Calculated properties

Compound & Symmetry & Method & Remark & Result \\
\hline
BNiRh$_2$Y & P4/mmm & PET-OMat-S (machine-learned potential) & - & modulus of rigidity (Hill average) 75.49 GPa; VRH-averaged elastic modulus E 197.1 GPa; elastic constant C$_{11}$ 317.4 GPa; elastic constant C$_{12}$ 111.2 GPa; elastic constant C$_{13}$ 95.60 GPa; elastic constant C$_{33}$ 282.7 GPa \\
Cs$_5$CuO$_2$Te & P4/mmm & DFT-PBEsol & - & modulus of rigidity (Hill average) 7.35 GPa; VRH-averaged elastic modulus E 19.68 GPa; elastic constant C$_{11}$ 34.88 GPa; elastic constant C$_{12}$ 9.46 GPa; elastic constant C$_{13}$ 14.27 GPa \\
As$_4$GeMg$_2$Si & I$\bar{4}$2m & DFT-PBEsol & - & modulus of rigidity (Hill average) 20.67 GPa; VRH-averaged elastic modulus E 55.47 GPa; elastic constant C$_{11}$ 70.62 GPa; elastic constant C$_{12}$ 54.63 GPa; elastic constant C$_{13}$ 44.46 GPa; elastic constant C$_{33}$ 100.9 GPa \\
La$_2$MgO$_2$ & I4/mmm & SevenNet-l3i5 (machine-learned potential) & - & modulus of rigidity (Hill average) 11.74 GPa; VRH-averaged elastic modulus E 32.45 GPa; elastic constant C$_{11}$ 73.54 GPa; elastic constant C$_{12}$ 61.72 GPa; elastic constant C$_{13}$ 43.07 GPa; elastic constant C$_{33}$ 38.96 GPa \\
BeZn4SeTe4 & Imm2 & DFT-PBEsol & - & modulus of rigidity (Hill average) 27.18 GPa; VRH-averaged elastic modulus E 69.79 GPa; polycrystalline Poisson's ratio ν (Hill average) 0.284; aggregate compressional wave velocity V$_P$ 4.009 km/s; transverse elastic wave velocity in the polycrystal 2.203 km/s \\
S$_6$SeSn$_4$Te & P1 & HSE06+D3(BJ) & - & modulus of rigidity (Hill average) 23.34 GPa; VRH-averaged elastic modulus E 58.10 GPa; maximum phonon frequency at Γ (simulation cell) 334.0 cm-1; polycrystalline Poisson's ratio ν (Hill average) 0.245 \\
O$_3$SbY & R3m & DFT (LDA) & - & modulus of rigidity (Hill average) 26.65 GPa; VRH-averaged elastic modulus E 71.75 GPa; maximum phonon frequency at Γ (simulation cell) 715.4 cm-1; polycrystalline Poisson's ratio ν (Hill average) 0.346; aggregate compressional wave velocity V$_P$ 4.701 km/s; transverse elastic wave velocity in the polycrystal 2.281 km/s \\
Cu$_4$Mg$_3$Y & P4/mmm & PET-OMAD-S (machine-learned potential) & - & modulus of rigidity (Hill average) 30.04 GPa; VRH-averaged elastic modulus E 78.95 GPa; elastic constant C$_{11}$ 127.5 GPa; elastic constant C$_{12}$ 27.44 GPa; elastic constant C$_{13}$ 57.89 GPa; elastic constant C$_{33}$ 95.10 GPa \\
SnPbInI7 & Cm & DFT-PBEsol & - & modulus of rigidity (Hill average) 8.14 GPa; VRH-averaged elastic modulus E 20.16 GPa; polycrystalline Poisson's ratio ν (Hill average) 0.238; aggregate compressional wave velocity V$_P$ 2.009 km/s; transverse elastic wave velocity in the polycrystal 1.178 km/s \\
Ti5Al2 & C2/m & HISS & - & modulus of rigidity (Hill average) 78.13 GPa; VRH-averaged elastic modulus E 195.2 GPa; polycrystalline Poisson's ratio ν (Hill average) 0.249; aggregate compressional wave velocity V$_P$ 7.432 km/s; transverse elastic wave velocity in the polycrystal 4.296 km/s; Θ$_D$ (elastic) 558.4 K \\
Ga$_2$Na$_2$Se$_3$Te & C2 & PET-OMat-S (machine-learned potential) & - & modulus of rigidity (Hill average) 9.14 GPa; VRH-averaged elastic modulus E 24.49 GPa; polycrystalline Poisson's ratio ν (Hill average) 0.340; aggregate compressional wave velocity V$_P$ 3.114 km/s; transverse elastic wave velocity in the polycrystal 1.532 km/s; Θ$_D$ (elastic) 166.1 K \\
PbSi5C6 & P31m & PET-MAD-S 1.6 (machine-learned potential) & - & modulus of rigidity (Hill average) 150.9 GPa; VRH-averaged elastic modulus E 361.9 GPa; elastic constant C$_{11}$ 422.9 GPa; elastic constant C$_{12}$ 107.8 GPa; elastic constant C$_{13}$ 66.43 GPa; elastic constant C$_{33}$ 475.1 GPa \\
IrRu3 & P63/mmc & PET-OMAD-S (machine-learned potential) & - & modulus of rigidity (Hill average) 196.2 GPa; VRH-averaged elastic modulus E 493.1 GPa; elastic constant C$_{11}$ 613.6 GPa; elastic constant C$_{12}$ 181.8 GPa; elastic constant C$_{13}$ 197.8 GPa; elastic constant C$_{33}$ 656.5 GPa \\
IrMo$_2$Pd$_5$ & Amm2 & PET-OMAD-S (machine-learned potential) & - & modulus of rigidity (Hill average) 90.46 GPa; VRH-averaged elastic modulus E 241.6 GPa; maximum phonon frequency at Γ (simulation cell) 228.8 cm-1; enthalpy of mixing ΔH$_{mix}$ from the P63/mmc end members MoIr$_3$ and MoPd$_3$ 13.92 meV per atom; polycrystalline Poisson's ratio ν (Hill average) 0.335; aggregate compressional wave velocity V$_P$ 5.275 km/s \\
Bi$_2$O$_6$PbZr & R3 & MACE-MPA-0 (machine-learned potential) & - & modulus of rigidity (Hill average) 10.70 GPa; VRH-averaged elastic modulus E 30.11 GPa; elastic constant C$_{11}$ 101.3 GPa; elastic constant C$_{12}$ 79.63 GPa; elastic constant C$_{13}$ 27.86 GPa; elastic constant C$_{33}$ 59.22 GPa \\
Sc4Zn3Ga & R-3m & PET-MAD-S 1.6 (machine-learned potential) & - & modulus of rigidity (Hill average) 41.93 GPa; VRH-averaged elastic modulus E 105.6 GPa; elastic constant C$_{11}$ 144.1 GPa; elastic constant C$_{12}$ 46.35 GPa; elastic constant C$_{13}$ 31.35 GPa; elastic constant C$_{33}$ 150.8 GPa \\
Ir$_2$RhW & Cmcm & PET-OMat-S (machine-learned potential) & - & modulus of rigidity (Hill average) 178.8 GPa; VRH-averaged elastic modulus E 453.9 GPa; maximum phonon frequency at Γ (simulation cell) 224.2 cm-1; enthalpy of mixing ΔH$_{mix}$ from the P63/mmc end members WIr$_3$ and WRh$_3$ -12.06 meV per atom; polycrystalline Poisson's ratio ν (Hill average) 0.269; aggregate compressional wave velocity V$_P$ 5.444 km/s \\
Au$_4$GaIn$_2$Sr$_2$Zn & C222 & MACE-MPA-0 (machine-learned potential) & - & modulus of rigidity (Hill average) 13.57 GPa; VRH-averaged elastic modulus E 37.54 GPa; polycrystalline Poisson's ratio ν (Hill average) 0.383; aggregate compressional wave velocity V$_P$ 2.787 km/s; transverse elastic wave velocity in the polycrystal 1.214 km/s; Θ$_D$ (elastic) 141.6 K \\
Br$_3$Cl$_3$Cs$_2$InNa & Fmm2 & MACE-MPA-0 (machine-learned potential) & - & modulus of rigidity (Hill average) 9.24 GPa; VRH-averaged elastic modulus E 23.19 GPa; maximum phonon frequency at Γ (simulation cell) 233.3 cm-1; polycrystalline Poisson's ratio ν (Hill average) 0.255; aggregate compressional wave velocity V$_P$ 2.766 km/s; transverse elastic wave velocity in the polycrystal 1.586 km/s \\
ordered GeS$_{0.5}$Se$_{0.5}$Te & No. 5 & DFT-PBEsol & - & modulus of rigidity (Hill average) 10.68 GPa; VRH-averaged elastic modulus E 27.17 GPa; polycrystalline Poisson's ratio ν (Hill average) 0.272; aggregate compressional wave velocity V$_P$ 2.640 km/s; transverse elastic wave velocity in the polycrystal 1.478 km/s \\
Ag2GeSeTe2 & Cmc21 & DFT-PBEsol & - & modulus of rigidity (Hill average) 13.62 GPa; VRH-averaged elastic modulus E 37.44 GPa; polycrystalline Poisson's ratio ν (Hill average) 0.375; aggregate compressional wave velocity V$_P$ 3.346 km/s; transverse elastic wave velocity in the polycrystal 1.498 km/s; Θ$_D$ (elastic) 164.9 K \\
Ru5Ge2Si3 & P4/mmm & PET-OMAD-S (machine-learned potential) & - & modulus of rigidity (Hill average) 100.7 GPa; VRH-averaged elastic modulus E 264.6 GPa; elastic constant C$_{11}$ 422.9 GPa; elastic constant C$_{12}$ 144.3 GPa; elastic constant C$_{13}$ 146.7 GPa; elastic constant C$_{33}$ 412.6 GPa \\
C$_4$GeSi$_6$Sn & Cm & PET-MAD-S 1.6 (machine-learned potential) & - & modulus of rigidity (Hill average) 70.81 GPa; VRH-averaged elastic modulus E 176.8 GPa; maximum phonon frequency at Γ (simulation cell) 864.7 cm-1; enthalpy of mixing ΔH$_{mix}$ from the P3m1 end members Si$_3$C$_2$Sn and Si$_3$C$_2$Ge 1.168 meV per atom; polycrystalline Poisson's ratio ν (Hill average) 0.248; aggregate compressional wave velocity V$_P$ 7.441 km/s \\
LaY2In & P4/mmm & PET-MAD-S 1.6 (machine-learned potential) & - & modulus of rigidity (Hill average) 17.64 GPa; VRH-averaged elastic modulus E 46.28 GPa; elastic constant C$_{11}$ 59.21 GPa; elastic constant C$_{12}$ 25.62 GPa; elastic constant C$_{13}$ 38.18 GPa; elastic constant C$_{33}$ 46.92 GPa \\
TaNb3N4 & Cm & PET-OMAD-S (machine-learned potential) & - & modulus of rigidity (Hill average) 189.8 GPa; VRH-averaged elastic modulus E 470.2 GPa; maximum phonon frequency at Γ (simulation cell) 584.6 cm-1; polycrystalline Poisson's ratio ν (Hill average) 0.238; aggregate compressional wave velocity V$_P$ 7.425 km/s; transverse elastic wave velocity in the polycrystal 4.351 km/s \\
RbNaAuSb & Ama2 & PET-OMAD-S (machine-learned potential) & - & modulus of rigidity (Hill average) 5.79 GPa; VRH-averaged elastic modulus E 15.73 GPa; polycrystalline Poisson's ratio ν (Hill average) 0.358; aggregate compressional wave velocity V$_P$ 2.151 km/s; transverse elastic wave velocity in the polycrystal 1.010 km/s; Θ$_D$ (elastic) 107.5 K \\
CuNbZn & Cmcm & MACE-MPA-0 (machine-learned potential) & - & modulus of rigidity (Hill average) 48.05 GPa; VRH-averaged elastic modulus E 129.8 GPa; polycrystalline Poisson's ratio ν (Hill average) 0.350; aggregate compressional wave velocity V$_P$ 5.044 km/s; transverse elastic wave velocity in the polycrystal 2.422 km/s; Θ$_D$ (elastic) 328.8 K \\
As$_4$Ge$_2$MgZn & Pc & PET-OMat-S (machine-learned potential) & - & modulus of rigidity (Hill average) 28.98 GPa; VRH-averaged elastic modulus E 73.56 GPa; maximum phonon frequency at Γ (simulation cell) 292.5 cm-1; enthalpy of mixing ΔH$_{mix}$ from the Pna21 end members ZnGeAs$_2$ and MgGeAs$_2$ 6.474 meV per atom; polycrystalline Poisson's ratio ν (Hill average) 0.269; aggregate compressional wave velocity V$_P$ 4.511 km/s \\
Au$_3$H$_3$La$_3$P$_2$Sb & R3 & DFT-PBEsol & - & modulus of rigidity (Hill average) 48.78 GPa; VRH-averaged elastic modulus E 123.8 GPa; elastic constant C$_{11}$ 186.9 GPa; elastic constant C$_{12}$ 70.43 GPa; elastic constant C$_{13}$ 54.36 GPa \\
Ti4MoRu3 & P4/mmm & SevenNet-l3i5 (machine-learned potential) & - & modulus of rigidity (Hill average) 58.84 GPa; VRH-averaged elastic modulus E 162.3 GPa; elastic constant C$_{11}$ 326.2 GPa; elastic constant C$_{12}$ 176.7 GPa; elastic constant C$_{13}$ 175.0 GPa; elastic constant C$_{33}$ 312.5 GPa \\
Zr3Rh6Fe2Co & C2/m & DFT-r2SCAN & not the ground state; doubtful & modulus of rigidity (Hill average) 74.88 GPa; VRH-averaged elastic modulus E 198.7 GPa; polycrystalline Poisson's ratio ν (Hill average) 0.327; aggregate compressional wave velocity V$_P$ 5.485 km/s; transverse elastic wave velocity in the polycrystal 2.783 km/s; Θ$_D$ (elastic) 374.9 K \\
RuAsSe & P21/c & DFT-r2SCAN & - & modulus of rigidity (Hill average) 101.6 GPa; VRH-averaged elastic modulus E 248.8 GPa; polycrystalline Poisson's ratio ν (Hill average) 0.224; aggregate compressional wave velocity V$_P$ 5.981 km/s; transverse elastic wave velocity in the polycrystal 3.566 km/s \\